Calculated properties

Phosphorus at the oxygen position in periclase (magnesium oxide) (charge -1, atom: Mg with 5 O at 1.98 to 2.19 Å and 1 P at 2.27 Å, 2.3 Å from the defect) was studied in r2SCAN ΔSCF (remark: such values missed their lab check, which had only other elements; the frozen core may make Mg's shifts 10 to 20% too large), where its core-level Mg 2p binding-energy shift (relative to the perfect crystal) equals -1.06 eV, its initial-state part of the Mg 2p shift (relative to the perfect crystal) equals -0.74 eV and its final-state (screening) part of the Mg 2p shift (relative to the perfect crystal) equals -0.32 eV.